[r²SCAN] Zr3Zn4In2 (C2/m): number of 4d electrons per zirconium atom in filled states = 3.4, mean energy of the filled zirconium 4d states measured from the Fermi level = -1.76 eV, number of 3d electrons per zinc atom in filled states = 9.9, mean energy of the filled zinc 3d states measured from the Fermi level = -7.40 eV, number of 5s electrons per indium atom in filled states = 1.3, mean energy of the filled indium 5s states measured from the Fermi level = -6.39 eV
[r²SCAN] Al₂Fe₃La₅ (I2₁3): density of electronic states at εF = 0.78 per eV per atom